{"compound": "Na2Li2InVO6", "space_group": "Cm", "method": "PET-OMAD-S+D3(BJ) (machine-learned potential)", "remark": "doubtful: the cell and its end members may not have kept one structure", "energy relative to the composition-weighted average of Li4InVO6 and Na4InVO6 in their Cm forms [meV atom⁻¹]": 76.22}
{"compound": "NaLi3InVO6", "space_group": "P1", "method": "DFT (PBEsol)", "energy relative to the composition-weighted average of Li4InVO6 and Na4InVO6 in their Cm forms [meV atom⁻¹]": -12.43}